When the (553) facet of nickel (Fm-3m) (miscut from (111), without reconstruction) is calculated with LDA on rescaled PBEsol geometries (remark: not checked against measurements), the work function Φ is 5.2 eV. Experiment gives Ni (A1 (fcc), Fm-3m) a work function of 5.01 eV (photoelectric emission). When the (465) facet of platinum (Fm-3m) (miscut from (111), without reconstruction) is calculated with PBEsol (remark: not checked against measurements), the work function Φ is 5.7 eV. In the lab, Pt (fcc, Fm-3m) shows a work function of 5.5 eV (polycrystal). We ran r2SCAN on cleavage through a sheet of interstitial H in the (111) plane of Ir (Fm-3m) (7.82 H per nm² or 1 per 2 primitive cells of the plane, neutral cell, cut between atomic planes 2.22 Å apart, with H on the relaxed surface after cleaving) and found that its work function Φ (of the face with H) is 5.5 eV.